Computed values

Crystal & Symmetry & Method & Result \\
\hline
HfRhIn & Cmcm & r²SCAN & maximum ρλ over the transport axes 32.7 ×10⁻¹⁶ Ω m² \\
VMn & Pm$\bar{3}$m, cubic & r²SCAN & mean Bader effective charge Q$_{B}$ of V 0.60 e; mean Bader effective charge Q$_{B}$ of Mn -0.60 e \\
Na$_{2}$Ba$_{3}$PaS$_{6}$ & C2/m, monoclinic & r²SCAN+rVV10 & calculated electronic band gap 0.52 eV \\
LiAgHgCl4 & Imma & r²SCAN & hole eff. mass (c direction) 2.5 m_0; effective hole mass parallel to a 3.1 m_0; hole effective mass along b 3.4 m_0 \\
Zn$_{2}$GaSiAs$_{4}$ & I$\bar{4}$2m, tetragonal & r²SCAN & reflectance trough wavelength 670 nm; reflectivity at the dip wavelength 17 % \\
Na$_{3}$Ir$_{2}$O$_{6}$ & R$\bar{3}$, rhombohedral & r²SCAN & hole eff. mass (ab plane) 6.3 m_0; hole eff. mass (c direction) 0.57 m_0 \\
K$_{3}$(HF)$_{2}$(HSO$_{4}$)(SO$_{4}$) & C2, monoclinic & r²SCAN & C$_{44}$ 14.6 GPa; C$_{55}$ 8.8 GPa; C$_{66}$ 13.8 GPa; C$_{15}$ 1.1 GPa; C$_{25}$ -2.1 GPa; C$_{35}$ -1.3 GPa \\
AgAuSe$_{2}$ & C2/m, monoclinic & r²SCAN & elastic shear modulus 11.4 GPa; Young's modulus 30.8 GPa; Poisson ratio 0.35; theoretical density 8.28 g/cm3; bulk modulus B 26.8 GPa; universal anisotropy index (5G_V/G$_{R}$ + K$_{V}$/K$_{R}$ − 6) 8.8 \\
GdY(PO$_{4}$)$_{2}$ & I$\bar{4}$m2, tetragonal & r²SCAN shifted to the HSE06 gap & n(0) 1.69; electronic dielectric constant 2.86; n at 589 nm 1.70; birefringence Δn at long wavelengths 0.067; birefringence at 589 nm 0.069; Abbe value 89 \\
TlScCl$_{4}$ & P2/c, monoclinic & r²SCAN+rVV10 & V/N 29.1 A^3/atom \\
Zr$_{2}$ON$_{2}$ & P1, triclinic & r²SCAN shifted to the HSE06 gap & refractive index at 589 nm for light polarized at 50° to a 2.67; refractive index for 589 nm light polarised at an angle of 33° to the b-axis 2.68; n(589 nm) at 27° from c 2.72 \\
K3PuNb2O9 & P-3m1, #164 & r²SCAN & hole eff. mass (ab plane) 4.4 m_0; hole eff. mass (c direction) 13 m_0 \\
NbFe$_{4}$Ni & F$\bar{4}$3m, cubic & r²SCAN & electronic density of states at the Fermi level N(E$_{F}$) 0.52 per eV per atom \\
AlV$_{3}$O$_{9}$ & C2/c, monoclinic & r²SCAN & average Bader volume of Al 3.2 Å^3; average Bader volume of V 7.7 Å^3; average Bader volume of O 17.1 Å^3 \\
Tl$_{3}$Cu$_{2}$MgF$_{9}$ & P4/mmm, tetragonal & r²SCAN & DOS(E$_{F}$) (with SOC) 0.12 per eV per atom \\
PbVOBr$_{4}$ & C2, monoclinic & r²SCAN+U+rVV10 & m$_{h}$ at 8° to [100] 2.5 m_0; hole effective mass along b 3.0 m_0; hole effective mass at 8° from the c* axis 6.2 m_0 \\